Formula, Symmetry, Case, Theory, Remark, Result
potassium–rubidium neutral-atom pair in isolation, -, "lowest state found, E(AB) − E(A) − E(B)", scalar-relativistic Hartree-Fock, not checked against measurements, potential energy of interaction with the atoms 2 Å apart 7.098 eV; potential energy of interaction with the atoms 2.2 Å apart 4.172 eV; potential energy of interaction with the atoms 2.4 Å apart 2.588 eV; potential energy of interaction with the atoms 2.6 Å apart 1.705 eV; potential energy of interaction with the atoms 2.8 Å apart 1.176 eV; potential energy of interaction with the atoms 3 Å apart 0.830 eV
low-density a-InGaZnO₄ (ρ = 5.53 g/cm³), -, "O atom (of a hydroxyl; neighbours Zn at 2.05 Å (which has 4 O), In at 2.16 Å (6 O), In at 2.57 Å (6 O); H at 0.968 Å; 0.97 Å from the defect) at interstitial H (charge +1; as a hydroxyl; nearest metals Zn at 2.4 Å, In at 2.6 Å, In at 2.7 Å, Ga at 2.9 Å and In at 3.4 Å)", LAK on r2SCAN geometries, such values missed their lab check; a learned potential made the glass; includes a lasting rearrangement of the glass, ¹⁷O quadrupole coupling C_Q (eQV_zz/h) -6.42 MHz; quadrupolar asymmetry parameter η_Q 0.13
isolated Cu atom on substrate-free 1T-HfS₂ single layer with a cross-layer S vacancy pair on nearest-neighbour top and bottom sites, -, at the energy maximum along the penetration reaction coordinate, r2SCAN+rVV10, the spin state depends on the k-mesh, local magnetic moment on the Cu atom from Hirshfeld partitioning 0.01 μ_B; total magnetization 1 μ_B
amorphous Al₂O₃ with 7.2×10¹⁴ OH/cm², -, "reaction OH* + benzotriazole → C6H4N3* + H2O, 1.11 nm² supercell", r2SCAN+rVV10, one patch of a glass that a learned potential made; other bonds change too; the slab has a lower form, d_TS(H–O) of the bond formed in the reaction 1.27 Å; d_TS(Al–N) of the bond formed in the reaction 2.64 Å; d_TS(N–H) of the bond cleaved in the reaction 1.21 Å; d_TS(Al–O) of the bond cleaved in the reaction 1.82 Å; lower bound on the saddle-point imaginary frequency 386 cm⁻¹; zero-point energy correction to the transition-state energy relative to the separated reactants -0.01 eV
SiCl₃OH adspecies on the Si termination of Mo₅Si₃(110), -, -, rev-vdW-DF2, -, O-H bond length of the adsorbed species 0.99 Å; O-Si bond length of the adsorbed species 1.62 Å; max. Si-Cl bond length (adsorbate) 2.05 Å
quartz (SiO₂), "P3₂21, trigonal", "S_O–V_Si complex, charge 0, atom: O with 2 Si at 1.63 to 1.78 Å, 1.7 Å from the defect", r²SCAN, -, ground-state Bader charge of O -1.59 e; change in O Bader charge relative to the perfect crystal 0.03 e
monoclinic HfO2, P21/c, "P on O's site, charge +2, spin 1/2, on the O site with 3 Hf at a mean 2.08 Å, about C1 symmetry, nucleus: O with 3 Hf at 2.07 to 2.17 Å and 1 P at 2.36 Å, 2.36 Å from the atom with the most spin", r2SCAN on HSE06 geometries, this charge is never the stable one, ¹⁷O quadrupole coupling constant 1.61 MHz; net unpaired spin inside the atomic Voronoi polyhedron 0.056 electrons
"single Ni adatom on θ-TaN(0001), with a full layer of NH in the places of the next N", -, -, rev-vdW-DF2, the same calculation in r2SCAN+rVV10 missed its lab check on metal adatoms; the program warned about an electronic state; an idealized termination, adsorption energy referenced to the isolated gas-phase atom (negative if bound) -2.631 eV
OSiO* → SiO* + O* step on the Si-terminated IrSi(011) slab (axes b < a < c), -, -, harmonic transition-state theory on r2SCAN+rVV10//rev-vdW-DF2, the same calculation in rev-vdW-DF2 missed its lab check on barriers, "log10(k_1/s⁻¹), forward step, T = 200 °C -1.9; log10(k_1/s⁻¹), forward step, T = 300 °C 0.8; log10(k_1/s⁻¹), forward step, T = 400 °C 2.7; log10(k_rev/s⁻¹) at 300 °C, per site at unit coverages 11.6"
aluminum–iodine neutral-atom pair in isolation, -, "head-on impact, CM-frame energies, lowest electronic state obtained", scalar-relativistic ωB97M-V, not checked against measurements, minimum approach distance at an energy of 1 eV 1.865 Å; minimum approach distance at an energy of 3 eV 1.788 Å; minimum approach distance at an energy of 10 eV 1.617 Å; minimum approach distance at an energy of 30 eV 1.374 Å; minimum approach distance at an energy of 100 eV 1.051 Å; minimum approach distance at an energy of 300 eV 0.796 Å
"GaAs(110), with one OH on each top Ga and one H on each top As", -, "etch step *Ga + *AsH2 + HF(g) → *Ga-F + AsH3(g) (HF turning AsH2 into AsH3; once the site has reacted with 1 HF), 1.35 nm² surface cell", r2SCAN+rVV10, "not checked against measurements; a surface atom is also pulled from its site; includes a rearrangement after desorption; the surface is metastable, as it has a lower form", reaction energy of the product desorption step -0.33 eV
CoAl(110) slab with one Mo atom substituted at the Co site 2.1 Å below its Al/Co-terminated surface, -, -, rev-vdW-DF2, this method missed its lab check on pure metals, substitution energy of Mo for Co relative to solid Mo and ferromagnetic bulk Co 1.69 eV; energy of the impurity at this site relative to the same kind of site 4.1 Å deep (negative means more stable here) -0.71 eV
a Ge dangling bond (backed by three Ge) with added F near the interface of Al2O3 on Ge(001), -, "0.3 Å into the Ge from interface 1, the upper (001) face of Ge against Al2O3", r²SCAN, "one site in one model; includes a wider rearrangement of the stack; the site was built around H, so may be tight; a lower structure may be missing; the passivant also bonds to other atoms; not checked against measurements", "defect binding energy (positive if binding is favorable) relative to F_i placed 7.1 Å inside the Ge, with the Fermi energy at the VBM of Ge 1.35 eV; energy released on capture of an interstitial F atom from 7.1 Å inside the Ge with the Fermi level midway between the VBM and CBM of Ge 1.35 eV; E_bind w.r.t. interstitial F lying 7.1 Å into the Ge (ε_F = E_CBM of Ge, positive if exothermic) 1.35 eV"
O₂ on the γ-TiAl(110) surface terminated by Al, -, -, optB88-vdW//rev-vdW-DF2, "the same calculation in rev-vdW-DF2 missed its lab check on binding energies; a stray imaginary mode, so a lower structure may lie near; some starts fell apart, so it may be short-lived", "harmonic-oscillator adsorption free energy at 10 Pa, 200 °C -1.05 eV; harmonic-oscillator adsorption free energy at 10 Pa, 300 °C -0.82 eV; harmonic-oscillator adsorption free energy at 10 Pa, 400 °C -0.60 eV"
tetragonal (P4mm) BaTiO₃(001) sandwiched between SrO-terminated SrRuO₃(001) electrodes under short-circuit conditions, -, "film: 17 cation layers, termination: TiO₂, biaxial strain: -1%, electrodes: SrRuO₃ (cubic perovskite) strained to the film, model: abrupt single-domain, layer order: interface to interface in the direction of P", r2SCAN+rVV10, not checked against measurements, LDOS at E_F (cation plane 1) 0.020 per eV per cation; LDOS at E_F (cation plane 2) 0.0013 per eV per cation; LDOS at E_F (cation plane 3) 0.00033 per eV per cation; LDOS at E_F (cation plane 4) 1.4e-05 per eV per cation; LDOS at E_F (cation plane 5) 1.2e-05 per eV per cation; LDOS at E_F (cation plane 6) 2.9e-07 per eV per cation
m-ZrO₂, -, "Cl_O, charge 0, spin 1/2, on the O site with 3 Zr at a mean 2.09 Å, about C1 symmetry, nucleus: Zr with 7 O at 2.03 to 2.32 Å, 4.02 Å from the atom with the most spin", HSE, "hardly checked against measurements for such a metal; much of the isotropic part may be the PAW potential's error; the isotropic part is numerically unsure by about 3 MHz; the orbital term is left out, and may be large; the isotropic part lacks core polarization", zirconium-91 principal hyperfine coupling (smallest in magnitude) 2.92 MHz; A(⁹¹Zr) principal value (middle in magnitude) 3.26 MHz; largest-magnitude principal value of the ⁹¹Zr hyperfine tensor 5.48 MHz
the reaction WH2* → WH* + H* on W(110), -, -, rev-vdW-DF2, this method missed its lab check, "E_TS − E_IS, with the adsorbed reactant as initial state 0.55 eV"
perovskite polymorph of YScO₃, -, "orthorhombic Pnma crystal, free of mechanical stress", r2SCAN+rVV10, not checked against measurements, average bond length d_av of Y 2.326 Å; minimum bond length around Y 2.220 Å; effective number of nearest neighbors around Y 5.9; largest yttrium shift from the ideal position 0.38 Å; average bond length d_av of Sc 2.094 Å; minimum bond length around Sc 2.075 Å
[RuBr(H₂O)₅]²⁺ dissolved in water, -, "octahedral, spin multiplicity 2", ωB97M-V/SMD//B3LYP-D4 with no outer waters, -, IAO charge on Ru 1.30 e; intrinsic atomic orbital (IAO) partial charge of the Br ligand -0.47 e; mean q_IAO per H₂O ligand 0.23 e; maximum hydrogen IAO charge 0.456 e; integrated spin density on Ru 0.91
one In atom on free-standing monolayer 1T-HfS2 with one S vacancy in the upper face, -, at the transition state for passing through, r2SCAN+rVV10, -, "out-of-plane position relative to the sheet centre plane -1.37 Å; q_Bader(In) 0.39 e; minimum In–S distance 2.41 Å; minimum In–Hf distance 2.72 Å; deformation energy, E_def, of the 2D sheet 4.01 eV"
"Cl-covered Si₀.₅Ge₀.₅(100) surface (2×1, 1 Cl on each dimer atom)", -, "etch step (*Ge)2SiCl2 + HCl(g) → (*Ge)SiCl3 + *GeH (HCl breaking the Si-Ge back bond; once the site has reacted with 1 Cl2), site: Si, initial bonds: Cl 2.03 Å, Cl 2.09 Å, Ge 2.37 Å, Ge 2.43 Å, bond broken: 2.37 Å, cell area: 1.22 nm²", r2SCAN+rVV10, includes the strain of a crowded layer; one random arrangement of the alloy, "change in zero-point energy upon adsorption, before reaction 0.03 eV"
gas-phase reaction [Ge(OMe)2]2 → 2 Ge(OMe)2, -, -, a collision-limit estimate on ωB97M-V//PBE0-D3(BJ), not checked against measurements, log₁₀ of the upper-bound high-pressure-limit rate coefficient in s⁻¹ at 200 °C 7.6; log₁₀ of the upper-bound high-pressure-limit rate coefficient in s⁻¹ at 300 °C 9.7; log₁₀ of the upper-bound high-pressure-limit rate coefficient in s⁻¹ at 400 °C 11.2
reaction 3 Rh(acac)(CO)2(g) + 4 SiH4(g) → Rh3Si4(s) + 3 CH3CCH(g) + 3 CH2CO(g) + 6 CO(g) + 13/2 H2(g) + 3 H2O(g), -, acac: acetylacetonate, ωB97M-V with measured sublimation enthalpies and rev-vdW-DF2's formation energy of the solid, this method missed its lab check, enthalpy change of the reaction at 298 K 3.38 eV
reaction RhCp(CO)2(g) + 12 H2O(g) → Rh(s) + 7 CO2(g) + 29/2 H2(g), -, -, CCSD(T) with measured sublimation enthalpies, -, enthalpy change of the reaction at 298 K 3.58 eV
β-Si₃N₄, -, "Ptᵢ, defect charge +1, electron spin 1/2, point symmetry close to C_i", r2SCAN on HSE06 geometries, -, total spin-up minus spin-down population of the N atoms 0.32 electrons; total spin-up minus spin-down population of the Pt atoms 0.68 electrons; total spin-up minus spin-down population of the Si atoms 0.01 electrons
antimony-doped 3C-SiC (F-43m) with [Sb_C] = 7.6×10²⁰ cm⁻³ (1.56% of that sublattice), -, "neutral dopants in a periodic supercell, undoped r2SCAN lattice parameters, without SOC", HSE06 on r2SCAN geometries, not checked against measurements, "rms electron–impurity matrix element times supercell volume at momentum transfer 1.44 Å⁻¹, 0.00 eV from the band edge 140 eV Å³"
LaAl₂, "Fd3̄m, cubic", off-center substitutional Al at the La site, r2SCAN + dilute-defect thermodynamics, not checked against measurements, low-temperature effective formation energy at exact stoichiometry 1.78 eV
gas-phase dissociative ionization e⁻ + GeMe2(OMe)2 → GeMe2(OMe)⁺ + OCH3 + 2 e⁻, -, -, PBE0-D3(BJ)//ωB97X-D3(BJ), not checked against measurements, thermochemical reaction threshold ΔE(0 K) 10.14 eV
O₃ on the 2×1 reconstructed Ge(100) surface terminated by one Cl per dimer atom, -, "molecular adsorption, coverage 0.78 nm⁻²", r2SCAN+rVV10, "distant slab atoms move, so it may depend on the cell's size; at best metastable, as a reacted form is lower in r2SCAN+rVV10; a bond of the surface opens", surface preparation energy (distortion to the adsorption geometry) 3.01 eV; energy cost of distorting the adsorbate from its free geometry to its adsorbed geometry 1.56 eV; interaction energy of the strained adsorbate and surface in the distortion/interaction analysis -6.10 eV; nonlocal correlation contribution to the adsorption energy (dispersion) -0.24 eV; ΔE_ZPE on adsorption 0.03 eV; highest adsorbate harmonic frequency 814 cm⁻¹
clean (0001) surface of Ru, -, "reaction OMe* → O* + CH3* (ligand's decomposition on a metal; following MeOH → OMe* + H), 1.01 nm² surface cell", RPBE//r2SCAN+rVV10, not checked against measurements, "reaction energy, E(products) − E(reactants) -0.62 eV; reaction energy into the product at the optimal site identified -0.74 eV"
gaseous WO2Cl2, -, name: dichlorodioxotungsten, ωB97M-V without VV10//ωB97X-D3(BJ), not checked against measurements, mean static electronic polarizability volume α′ 10.4 Å3
"Hf₀.₅Zr₀.₅O₂:La,Si (P21/c monoclinic), La on 6.25% and Si on 3.12% of cation sites, compensating vacancies on 1.56% of O sites", -, "fully relaxed Zr₁₅Hf₁₄La₂SiO₆₃ supercell, one special quasi-random structure", LDA, -, mean static k value at fixed strain 20.6; minimum principal value of the static relative permittivity tensor at fixed strain 16.5; intermediate principal value of the clamped static dielectric tensor 20.6; largest principal static dielectric constant at fixed strain 24.8